amorphous InGaZnO4 quenched at 270 K/ps, O atom (bonded to 1 In, 2 Ga and 1 Zn at 1.82 to 2.21 Å), defect-free, melt-quenched sample 7 by r2SCAN with semicore states (remark: such values missed their lab check; a learned potential made the glass) -> ¹⁷O QCC (C_Q) 3.52 MHz